Q: What does r2SCAN+rVV10 give for a short-circuited SrMoO3(001)/wurtzite GaN(0001)/SrMoO3(001) capacitor with MoO2-terminated electrodes (8 cation planes thick, cubic perovskite SrMoO3 strained to fit the film, abrupt single-domain model, at the interface that the polarization points away from) (remark: not checked against measurements)?
A: The areal density of contacts from the film's N to the electrode's Mo is 8.9 per nm², the shortest length of contacts from the film's N to the electrode's Mo is 1.90 Å, the mean length of contacts from the film's N to the electrode's Mo is 2.19 Å, the areal density of contacts from the film's Ga to the electrode's Mo is 11.4 per nm², the shortest length of contacts from the film's Ga to the electrode's Mo is 2.83 Å and the mean length of contacts from the film's Ga to the electrode's Mo is 3.10 Å.